First-principles data

Compound	Space group	System	Functional	Remark	Result
platinum dialuminide (PtAl₂)	Fm3̄m	Y-for-Pt substitution, rich limits from the elemental reference phases or the onset of spontaneous vacancy formation, neglecting secondary compound phases	RPBE on r2SCAN geometries	not checked against measurements	Y impurity formation energy in the Pt-rich limit, referenced to bulk Y 3.29 eV; Y impurity formation energy in the Al-rich limit, referenced to bulk Y 0.65 eV
ZrSiO4	I41/amd	La on Zr's site next to La on Zr's site, charge -1, spin 1/2, about Cs symmetry, nucleus: Si with 4 O at 1.60 to 1.62 Å, 1.62 Å from the atom with the most spin	HSE06	the isotropic part lacks core polarization	²⁹Si A-tensor principal component of least magnitude 23.4 MHz; middle principal silicon-29 HFC value by magnitude 24.7 MHz; ²⁹Si A-tensor eigenvalue of greatest magnitude 25.3 MHz
HZO (HfZrO₄)	Pc	Al-for-Hf substitution neighboring a W-for-Hf substitution, polar orthorhombic phase, Hf and Zr in alternate (001) planes, charge +1, atom: O with 1 Al at 2.05 Å, 2 Zr at 2.17 to 2.43 Å and 1 W at 2.19 Å, 2.1 Å from the defect	PBEsol ΔSCF on r2SCAN geometries	such values missed their lab check	O 1s XPS chemical shift vs. the equivalent site in the defect-free crystal -0.03 eV; O 1s core-level shift with respect to the site-averaged pristine bulk value 0.20 eV
wurtzite GaN alloyed with Zn and Mo at 25% and 8.33% of the cation sites, respectively	-	zero stress, single Ga₃₂Zn₁₂Mo₄N₄₈ SQS, lowest-energy unconstrained switching path found, 48 f.u. reversed	HSE06 on r2SCAN+rVV10 geometries	an electronic state is unsure; a structure has almost no gap, so the k-mesh may be too coarse	calculated band gap Eg (at the transition state) 0.8 eV
clean bixbyite In₂O₃(111) surface	-	etch step *InF2 + HF(g) → *InF2-F + H (on 1 O), where F is shared with In and In (HF splitting its H-F bond; once the site has reacted with 2 HF), 1.78 nm² supercell	transition-state theory on RPBE//r2SCAN+rVV10	not checked against measurements; a lower path may exist	log10 of the reaction rate per free site in s⁻¹ from the gas phase at 1 Torr and 600 °C -3.3; decadic logarithm of the barrier-crossing rate constant in s⁻¹ from the adsorbed state at 25 °C -15.5; decadic logarithm of the barrier-crossing rate constant in s⁻¹ from the adsorbed state at 250 °C -3.5; decadic logarithm of the barrier-crossing rate constant in s⁻¹ from the adsorbed state at 600 °C 2.9
hydroxylated (001) surface of monoclinic ZrO₂ with 7.5 bridging OH groups per nm²	-	surface O atom (bonded to 2 Zr, and to Hf of the adsorbate; 0.2 Å below the adsorbate-free surface's top heavy atom) beside the adsorbed product of the step O-H* + O-Hf(NEtMe)3* → (O)2Hf(NEtMe)2* + HNEtMe (earlier: Hf(NEtMe)4 binds at O-H and loses NEtMe as HNEtMe), 0.93 nm⁻² coverage	r2SCAN+rVV10	the product may have lower forms	shortest O-Zr bond distance 2.15 Å; length of the longest oxygen–zirconium bond 2.17 Å; O–Hf(ads) bond length 1.98 Å
reaction of adsorbed hfac with adsorbed CH₃OH to give adsorbed Hhfac and adsorbed CH₃O on Rh(100)	-	Hhfac: hexafluoroacetylacetone (enol), hfac: hexafluoroacetylacetonate	r2SCAN+rVV10//rev-vdW-DF2	not checked against measurements	reaction energy with each species adsorbed separately -0.44 eV
O-covered W(110) (0.50 ML, threefold sites, 2×1)	-	F atom (bonded to 3 W of the surface) of reacted MoF6 (split into F5Mo (on O and W) and F (on W)), 0.88 nm⁻² coverage	r2SCAN ΔSCF on r2SCAN+rVV10 geometries	not checked against measurements; other products may be lower	BE(F 1s) + Φ(adsorbate-free surface) − BE(F 1s, F bonded to Mo in MoF₆ gas) -3.30 eV; F 1s BE shift, initial-state part (adsorbate-free surface WF added, reference: F bonded to Mo in gas-phase MoF₆) -0.40 eV; F 1s BE shift due to final-state effects, referenced to F bound to Mo in MoF₆ vapor (WF of the adsorbate-free surface added to the BE) -2.90 eV
zinc-blende GaAs	F-43m	B on Ga's site next to Zn on Ga's site, charge -1, atom: As with 1 B at 2.15 Å, 1 Zn at 2.47 Å and 2 Ga at 2.47 Å, 2.1 Å from the defect	r2SCAN	-	ground-state Bader charge of As -0.54 e; Δq_Bader(As) relative to the pristine bulk 0.13 e
gaseous RuH(chd)F(CO)2	-	chd: 1,3-cyclohexadiene	ωB97X-D3(BJ)	-	dipole moment μ 3.94 D
a single Mg adatom on bare NiAl(110)	-	-	r2SCAN+rVV10	-	closest Ni separation at the diffusion saddle point (lowest-barrier hop) 2.30 Å; transition-state height above the clean surface's topmost atom, for the lowest-barrier hop 2.05 Å; atoms-in-molecules (AIM) charge at the saddle point of the minimum-barrier hop 1.05 e; absolute Hirshfeld spin moment of the adatom at the saddle point of the easiest hop 0.24 Bohr magnetons
clean Au(111)	-	reaction TiCl4 → TiCl3* + Cl* (dissociative adsorption), surface cell area 1.16 nm²	RPBE//r2SCAN+rVV10	r2SCAN+rVV10 missed its lab check on barriers	activation barrier relative to the adsorbed state 1.25 eV; apparent activation energy (TS relative to the separated reactants) 1.70 eV; reverse activation barrier Ea(rev) 0.12 eV; overall activation energy, largest rise from any state to a later one 1.70 eV
a single Pd adatom on Cu(110)	-	-	PBEsol	the same calculation in r2SCAN+rVV10 missed its lab check on barriers	adatom migration barrier for hopping in the most favorable direction 0.394 eV; hopping diffusion barrier along the second easiest direction 1.697 eV; Ea (exchange mechanism, adatom with surface atom) 0.407 eV
freestanding (001)-oriented film of SnO₂ in the α-PbO₂ structure (Pbcn, 2 cation layers thick)	-	indexing cell: 4.7 × 5.7 × 5.2 Å, adsorbates: none	HSE06 on r2SCAN+rVV10 geometries	not checked against measurements; the film left that phase as it relaxed, and what it became depends on the search	slab energy in excess of the bulk crystal divided by the total area of both surfaces 1.433 J/m2; total energy referenced to the bulk rutile structure (space group P42/mnm) 1270.2 meV per cation; magnitude of the vacuum-level offset between the two faces 0.00 eV
tungsten mononitride (WN)	Pm3̄m	B at a vacancy trap on the N sublattice, 6 W around B, vacancy creation plus B insertion, α-boron and elemental N reservoirs	RPBE on rescaled r2SCAN geometries	not checked against measurements; a site further from the vacancy may bind it more	dissolution energy neglecting zero-point vibrations 2.26 eV
AlSc	Pm3̄m	single additional Sc atom, occupying an Al site after displacing its Al atom	r2SCAN + dilute-defect thermodynamics	not checked against measurements; may not be converged with the cell's size; may depend on the cell's size; it's magnetic in only some functionals	low-temperature effective formation energy at exact stoichiometry 4.18 eV